optB86b-vdW on r2SCAN geometries predicts that solute Rh atoms in tantalum carbide (TaC) (Fm-3m, No. 225) (chemical-potential range limited by precipitation of the pure elements or by vacancies forming spontaneously, without other compounds as competing phases) (remark: the same calculation in r2SCAN missed its lab check) has a Q (V_Ta mechanism, equilibrium, Ta-rich, from the most stable site) of 7.46 eV, an activation energy for C-vacancy-mediated diffusion at equilibrium under Ta-rich conditions, referenced to the most stable site of 3.38 eV, an activation energy for Ta-vacancy-mediated diffusion at equilibrium under C-rich conditions, referenced to the most stable site of 6.86 eV and a Q (V_C mechanism, equilibrium, C-rich, from the most stable site) of 5.17 eV.